Simulation summary

* Li3In [Fm-3m, cubic], -3% strain applied along the [110] axis: revPBE density of states within about 0.2 eV of the Fermi level 0.397 states/eV per atom, mean Fermi velocity 8.453 10⁵ m/s